Simulation summary

Task: estimate the r2SCAN+rVV10 result for CdF2(110) on MgF2(100), lattice match 2.
Answer: work of separation per unit area 0.721 J/m^2, shortest nearest-neighbor distance across the interface 1.92 Å and interface dipole potential -1.72 eV

Task: estimate the r2SCAN+rVV10 result for LiF(100) on CdF2(111).
Answer: work of separation per unit area 0.397 J/m^2, shortest nearest-neighbor distance across the interface 1.94 Å and interface dipole potential -0.577 eV

Task: estimate the r2SCAN result for the (122) Zr3P surface in Pnma.
Answer: work function 3.50 eV

Task: estimate the r2SCAN result for Ru on top of amorphous HfO2 (remark: a learned potential made the glass).
Answer: separated-electrode WF 4.50 eV and work of separation with slabs frozen at the interface geometry 2.03 J/m^2

Q: What does r2SCAN+rVV10 with HSE06 band edges give for monolayer WSSe stacked on monolayer MoTeS?
A: The conduction band offset Ec(WSSe) − Ec(MoTeS) is 1.36 eV.

Q: What does r2SCAN+rVV10 give for CaMoO4(001) on TaON(100)?
A: The work of separation per unit area is 1.73 J/m^2, the shortest nearest-neighbor distance across the interface is 2.19 Å and the interface dipole potential is -1.35 eV.

Q: What does r2SCAN give for TaPtBe in Pnma?
A: The mean atomic volume is 13.5 Å³/atom.

Task: estimate the r2SCAN, for its lowest face result for MgTa4N3 in R-3m.
Answer: surface energy γ 1.91 J/m^2 and electron work function 3.61 eV

Q: What does r2SCAN+rVV10 with HSE06 band edges give for the RbHoS2(0001)/MgO(100) heterojunction (remark: 4f levels left out)?
A: The valence band offset Ev(RbHoS2) − Ev(MgO) is 3.94 eV and the conduction band offset Ec(RbHoS2) − Ec(MgO) is 0.405 eV.

Q: What does r2SCAN+rVV10 with HSE06 band edges give for the NaCl(100)/CuInSe2(110) heterojunction?
A: The valence band offset Ev(NaCl) − Ev(CuInSe2) is -3.37 eV and the conduction band offset Ec(NaCl) − Ec(CuInSe2) is 2.57 eV.

Q: What does r2SCAN give for the (001) ordered In0.8Ga0.2N surface in P2_1?
A: The surface energy γ is 1.58 J/m^2.

Task: estimate the HSE06 result for SrAlSiN3 in Cc.
Answer: theoretical energy band gap 4.60 eV

Task: estimate the r2SCAN+rVV10 result for IrO2(100) on Ti2InN(10-10), lattice match 2.
Answer: work of separation per unit area 3.84 J/m^2, shortest nearest-neighbor distance across the interface 1.87 Å and contact potential difference Φ(IrO2) − Φ(Ti2InN) 2.30 eV

Q: What does r2SCAN give for Y3MgOs2Ir2 in P4/mmm?
A: The shear modulus G is 52 GPa and the E is 138 GPa.

Task: estimate the r2SCAN+rVV10 with HSE06 band edges result for ScF3(110) covered by HoAs(100), lattice match 2 (remark: this method failed a lab check: a barrier's change between two metals on one substrate; 4f levels left out).
Answer: electron Schottky barrier 2.07 eV and hole Schottky barrier 6.72 eV

Task: estimate the r2SCAN+rVV10 result for Cu(111) on NiSi(011).
Answer: work of separation per unit area 3.02 J/m^2, shortest nearest-neighbor distance across the interface 2.20 Å and contact potential difference Φ(Cu) − Φ(NiSi) 0.174 eV

Q: What does r2SCAN+rVV10 give for monoclinic BiVO4(11-1) on NdNbO4(110)?
A: The work of separation per unit area is 1.45 J/m^2, the shortest nearest-neighbor distance across the interface is 2.25 Å and the interface dipole potential is 1.23 eV.

Q: What does r2SCAN+rVV10 give for R-3m KLaO2(10-14) on Pnma MoO3(100)?
A: The work of separation per unit area is 0.539 J/m^2, the shortest nearest-neighbor distance across the interface is 2.91 Å and the interface dipole potential is -2.50 eV.

Q: What does r2SCAN+rVV10 give for Cmcm YGe3(001) on Fm-3m NaBr(100) (remark: this method failed a lab check: work of separation)?
A: The work of separation per unit area is 0.411 J/m^2.

Q: What does r2SCAN+rVV10 with HSE06 band edges give for monoclinic Ga2O3(100) covered by FeRh(100) (remark: this method failed a lab check: a barrier's change between two metals on one substrate)?
A: The electron Schottky barrier is 0.0743 eV and the hole Schottky barrier is 4.09 eV.

Q: What does r2SCAN+rVV10 give for In(101) on K2Te(110), lattice match 2 (remark: this method failed a lab check: work of separation)?
A: The work of separation per unit area is 0.460 J/m^2.

Q: What does r2SCAN give for the Pd–Ga2AsSb(001) interface?
A: The interface energy E_int is -2.20 J/m^2.

Q: What does r2SCAN+rVV10 give for monolayer ZrSe2 on ZrN(100)?
A: The unrelaxed interfacial cleavage energy is 1.69 J/m^2, the interfacial separation d_int is 2.78 Å, the contact work function is 2.20 eV and the change in E_vac after adding the 2D layer is 2.76 eV.

Q: What does r2SCAN+rVV10 give for SrSb2O6(10-11) on cubic C(110)?
A: The shortest nearest-neighbor distance across the interface is 1.37 Å.